First-principles data

Within MACE-MPA-0 (machine-learned potential), GeHfO8Si2 (P2_1, monoclinic) (remark: doubtful: the cell and its end members may not have kept one structure) is found to have a mixing energy relative to HfSiO4 and GeSiO4 in the P21 structure of 1.141 meV per atom.